DFT results

Formula & Case & Functional & Remark & Shortest Si-Ge bond distance [Å] & Length of the longest silicon–germanium bond [Å] & Bond length between surface Si and adsorbate O [Å] \\
\hline
clean Si0.5Ge0.5(100)-p(2×2) with buckled dimers & surface Si atom (bonded to 3 Ge, and to O of the adsorbate; 1.6 Å below the adsorbate-free surface's top heavy atom) beside adsorbed atomic O, areal coverage of 0.82 per square nanometer & r²SCAN+rVV10 & one random arrangement of the alloy; a bond of the surface opens & 2.39 & 2.42 & 1.68 \\